HfNiBi (space group No. 216), +3% equibiaxial strain in (110) | PBEsol | electronic density of states near the Fermi level (within about 0.2 eV): 0.607 states/eV per atom | mean magnitude of the group velocity on the Fermi surface: 4.548 10⁵ m/s | strain-induced change in total energy: 16.53 meV per atom | average in-plane stress (tensile positive): 4.300 GPa
HfTiGe4 (space group Amm2), -2.4% biaxial strain in the (001) plane | PBEsol | electronic density of states near the Fermi level (within about 0.2 eV): 0.323 states/eV per atom | strain-induced change in total energy: 15.74 meV per atom | average in-plane stress (tensile positive): -6.676 GPa
RuPdAlGa (space group No. 47), fixed RuPdZnGa cell | LDA | electronic density of states near the Fermi level (within about 0.2 eV): 0.312 states/eV per atom | mean magnitude of the group velocity on the Fermi surface: 5.312 10⁵ m/s
PdAu2Sn4 (space group No. 166), uniaxial strain ε = +2% along [0001] | r2SCAN | electronic density of states near the Fermi level (within about 0.2 eV): 0.395 states/eV per atom | strain-induced change in total energy: 1.806 meV per atom | σ_uniaxial (tensile > 0): 1.325 GPa
V4FeW3 (space group Im-3m) | AM05 | electronic density of states near the Fermi level (within about 0.2 eV): 0.544 states/eV per atom
ErScO2 (space group No. 166) | MS-B86bl | electronic density of states near the Fermi level (within about 0.2 eV): 1.344 states/eV per atom | mean magnitude of the group velocity on the Fermi surface: 0.826 10⁵ m/s | spin polarisation in the vicinity of the Fermi level: -87.63 % | maximum local spin moment: 2.647 Bohr magnetons
TaWMo2 (space group No. 65) | optPBE-vdW | electronic density of states near the Fermi level (within about 0.2 eV): 0.448 states/eV per atom | mean magnitude of the group velocity on the Fermi surface: 7.124 10⁵ m/s
Sr2Cu (space group Pnnm), on the lattice of Sr2Au | HISS | electronic density of states near the Fermi level (within about 0.2 eV): 0.624 states/eV per atom
CsNiH (space group No. 63) | r2SCAN+rVV10 | electronic density of states near the Fermi level (within about 0.2 eV): 0.323 states/eV per atom
In5PAs2Sb2 (space group No. 160) | rMS-RPBEl | electronic density of states near the Fermi level (within about 0.2 eV): 0.036 states/eV per atom
L12 TiIr3 (space group No. 221), -2% equibiaxial strain in (111) | optB88-vdW | electronic density of states near the Fermi level (within about 0.2 eV): 0.654 states/eV per atom | mean magnitude of the group velocity on the Fermi surface: 5.039 10⁵ m/s
Sc2HfAu2 (space group No. 164) | PBEsol | electronic density of states near the Fermi level (within about 0.2 eV): 1.081 states/eV per atom | G_H: 24.87 GPa | polycrystalline Young's modulus (Hill): 69.19 GPa | C11: 145.7 GPa | C12: 105.9 GPa | C13: 81.85 GPa
ZrSeTe (space group No. 186) | r2SCAN+D3(BJ) | electronic density of states near the Fermi level (within about 0.2 eV): 0.141 states/eV per atom
VW2CN2 (space group No. 38), fixed NbW2CN2 cell | BLYP | electronic density of states near the Fermi level (within about 0.2 eV): 0.405 states/eV per atom
Zr2TiC (space group No. 187) | r2SCAN+SOC | electronic density of states near the Fermi level (within about 0.2 eV): 0.577 states/eV per atom
HfAuNiZn (space group F-43m) | PBEsol+SOC | electronic density of states near the Fermi level (within about 0.2 eV): 0.613 states/eV per atom
PtSeTe (space group No. 12), +0.75% [010]/[001] shear strain | LDA | electronic density of states near the Fermi level (within about 0.2 eV): 0.405 states/eV per atom | strain-induced change in total energy: 0.191 meV per atom | tangential stress: 0.366 GPa
CuMgPtSb (space group No. 216) | r2SCAN+SOC | electronic density of states near the Fermi level (within about 0.2 eV): 0.230 states/eV per atom | mean magnitude of the group velocity on the Fermi surface: 5.825 10⁵ m/s
Pd8Ga (space group No. 139) | optB88-vdW | electronic density of states near the Fermi level (within about 0.2 eV): 1.123 states/eV per atom
HfB (space group Cmcm), on the lattice of NbB | WC | electronic density of states near the Fermi level (within about 0.2 eV): 0.587 states/eV per atom | mean magnitude of the group velocity on the Fermi surface: 4.167 10⁵ m/s
MoVIr2 (space group P4/mmm), on the lattice of NbVIr2 | r2SCAN | electronic density of states near the Fermi level (within about 0.2 eV): 0.865 states/eV per atom | mean magnitude of the group velocity on the Fermi surface: 4.289 10⁵ m/s | unscreened plasma energy averaged over polarisation directions: 6.681 eV | unscreened plasma energy in the basal plane: 7.221 eV | unscreened plasma frequency along c: 5.443 eV | bulk resistivity × MFP, directional mean: 6.496 10⁻¹⁶ Ω m²
Ca2Cu2PAs (space group No. 187) | PBEsol | electronic density of states near the Fermi level (within about 0.2 eV): 0.164 states/eV per atom
CuGe2P3 (space group No. 44) | r2SCAN | electronic density of states near the Fermi level (within about 0.2 eV): 0.046 states/eV per atom
H2Hg2O3 (space group No. 164) | PBEsol+D3(BJ) | electronic density of states near the Fermi level (within about 0.2 eV): 0.261 states/eV per atom